{"formula": "Mn_Ru substitutional defect at the Σ9 (221)[1-10] symmetric tilt GB in RuAl (CsCl type)", "case": "solute at the Ru site with the most free volume, 1 atom per 0.80 nm²", "xc": "r2SCAN", "remark": "not checked against measurements", "E_seg vs. substitutional solute in bulk RuAl (E_seg < 0: segregation favored) [eV]": 0.54}